{"formula": "Al2GaF9", "sg": "Cmmm, #65", "case": "S replacing F (site 4 of 4), 1/18 substitution", "xc": "r²SCAN", "substitutional energy [eV]": 7.05}
{"formula": "thorium dioxide (ThO2)", "sg": "I4/mmm, #139", "case": "F replacing O, biaxial ε_∥ = -2% on (001), doping level 1/16", "xc": "r²SCAN+D3(BJ)-ATM", "substitutional energy [eV]": 1.72}
{"formula": "SnHfO4", "sg": "Cmmm, #65", "case": "Ta replacing Hf, 1-in-4 doping, with -0.8% equibiaxial strain parallel to (010), a {110} plane of the underlying tetragonal lattice", "xc": "MACE-MPA-0+D3(BJ) (machine-learned potential)", "substitutional energy [eV]": 1.98}
{"formula": "corundum-type indium oxide", "case": "Zr replacing In, 1/12 substitution", "xc": "r²SCAN", "substitutional energy [eV]": -4.05}